First-principles data

r²SCAN shifted to the HSE06 gap predicts that Na2AgHgF8 (P-1) has a calculated energy difference ΔE (absorption onset minus band gap) of 0.69 eV, an optical absorption edge at 10 μm⁻¹ (direct transitions only) of 2.94 eV, an absorption coefficient at 589 nm from direct transitions of 0.00 per μm and a η_max of an ideal 0.5 μm thick solar cell (direct transitions only) of 3.0 %.
r²SCAN+rVV10 shifted to the HSE06 gap predicts that Ge3TeSe2 (No. 156) has a calculated energy difference ΔE (absorption onset minus band gap) of 0.16 eV, an optical absorption edge at 10 μm⁻¹ (direct transitions only) of 1.18 eV, an absorption coefficient at 589 nm from direct transitions of 74 per μm and a η_max of an ideal 0.5 μm thick solar cell (direct transitions only) of 19.9 %.